Calculated properties

crystal	space group	functional	refractive index at 589 nm (across c)	refractive index at 589 nm (along c)
HgCdSeS	R3m	r²SCAN+rVV10 shifted to the HSE06 gap	2.76	2.78